Task: estimate the HSE result for oxygen vacancy (V_O) close to the interface between amorphous Al2O3 and amorphous SiO2 (0.6 Å from interface 1 in a-Al2O3, coordinated by 1 Al and 1 Si) (remark: one site in one model; a metastable level; a lower structure may be missing; this method missed its lab check).
Answer: thermodynamic transition level ε(+2/+1) relative to the valence band maximum of amorphous Al2O3 3.28 eV, E_c − E(+2/+1), amorphous Al2O3 2.16 eV, thermodynamic transition level ε(+2/+1) relative to the valence band maximum of amorphous SiO2 3.80 eV and E_c − E(+2/+1), amorphous SiO2 3.67 eV

Q: What does r²SCAN give for S_C–O_i in 4H-SiC [P6_3mc, no. 186] (4H polytype, charge 0, Cs symmetry, local vibrational mode: the 2nd highest of 2, in a phonon gap) (remark: the structure may be metastable in r2SCAN)?
A: The polar angle θ of the displacement relative to c (defect O) is 90 degrees.

Task: estimate the DD-PBE0 on HSE06 geometries result for a vacancy of In next to a vacancy of O in bixbyite In2O3 [Ia-3] (charge 0, spin 1/2, on the In site with 6 O at a mean 2.19 Å, about C1 symmetry, nucleus: In with 6 O at 2.13 to 2.25 Å, 2.25 Å from the atom with the most spin) (remark: this charge is never the stable one).
Answer: spin density integrated over the atom's Voronoi cell -0.006 electrons

Task: estimate the scalar-relativistic PBE0 result for an isolated neutral Ga–Nb atom pair (lowest-energy electronic solution found, head-on encounter, energy as E_CM) (remark: not checked against measurements).
Answer: r_min at 1 eV 1.956 Å, r_min at 3 eV 1.834 Å, r_min at 10 eV 1.609 Å, r_min at 30 eV 1.360 Å, r_min at 100 eV 1.079 Å and r_min at 300 eV 0.833 Å

Task: estimate the r2SCAN ΔSCF on r2SCAN+rVV10 geometries result for an O atom (in C5HF6O2; bonded to C; accepting an H bond from O) of reacted hexafluoroacetylacetone (enol) (split into C5HF6O2 (on Hf) and H (on O)) on am-HfO2 with a surface OH concentration of 6.7 per nm² (at a coverage of 0.84/nm²) (remark: its lab check passed, but had no case like this; one small patch, and a learned potential made the glass; other products may be lower).
Answer: oxygen 1s ionisation energy referred to the adsorbate-free surface's vacuum level after calibration against a single measured line 536.40 eV, O 1s chemical shift referenced to the substrate's own O 1s line 2.05 eV, O 1s XPS shift due to initial-state effects, measured from the substrate's own peak 1.38 eV and final-state (screening) contribution to the O 1s binding energy shift from the substrate line 0.67 eV

Q: What does HSE06 on r2SCAN+rVV10 geometries give for a stack of two MoSSe monolayers with opposing dipoles (Se-Mo-S/S-Mo-Se) in the AbA BcB arrangement (stacking listed bottom to top, anions in uppercase, under an out-of-plane electric field D/ε0, positive pointing up, fixed atomic positions, step = top minus bottom vacuum potential, excluding the drop of the applied field itself) (remark: not checked against measurements)?
A: The step in electrostatic potential at an applied E-field of -2 V nm⁻¹ is -2179.9 mV, the step in electrostatic potential at an applied E-field of 0 V nm⁻¹ is -60.6 mV and the step in electrostatic potential at an applied E-field of 2 V nm⁻¹ is 2058.4 mV.

Q: What does LAK on r2SCAN geometries give for an In atom (bonded to 6 O; 2.95 Å from the defect) at interstitial H (charge +1; as a hydroxyl; nearest metals Ga at 2.4 Å, Ga at 2.5 Å, In at 2.6 Å, In at 2.9 Å and In at 3.1 Å) in amorphous In-Ga oxide (In:Ga = 1:2) (remark: such values missed their lab check, which had only other elements; a learned potential made the glass)?
A: The quadrupole coupling constant C_Q of ¹¹⁵In is -133 MHz.

Q: What does RPBE at r2SCAN's lattice give for C_Al–V_O in α-Al2O3 (charge +1, C1 symmetry, local vibrational mode: the 2nd highest of 2, mainly a stretch of O-C) (remark: its lab check passed, but had no case like this)?
A: The harmonic frequency is 1070 cm^-1.